{"compound": "Na₂TeI₆", "space_group": "P3̄1c", "method": "r²SCAN+rVV10", "bulk elastic modulus [GPa]": 12}
{"compound": "Ni₂Pd₄In", "space_group": "Cmmm", "method": "PBEsol", "bulk elastic modulus [GPa]": 186}